{"formula": "tetragonal Sr2Au4AgZn3", "sg": "P-4m2", "case": "neutral Au-site vacancy (V_Au) (site 3 of 3), 30-atom cell", "xc": "TM", "average DOS within approximately ±0.4 eV of the Fermi level [states/eV per atom]": 0.408}
{"formula": "tetragonal NbPd2(100) surface", "sg": "I4/mmm", "case": "10.0 Å film", "xc": "HSE06 hybrid DFT", "remark": "doubtful: it includes the strain energy of another functional's geometry", "E_surf [J/m²]": 2.58}
{"formula": "tetragonal MnFeNi2", "sg": "P4/mmm", "xc": "r2SCAN meta-GGA", "average DOS within approximately ±0.4 eV of the Fermi level [states/eV per atom]": 0.682, "maximum spin magnetic moment on a single atom [μB]": 3.605}
{"formula": "VNiGe", "sg": "P21/m", "case": "(010) surface, 8.1 Å film", "xc": "HSEsol+SOC", "remark": "doubtful: it includes the strain energy of another functional's geometry", "E_surf [J/m²]": 2.46}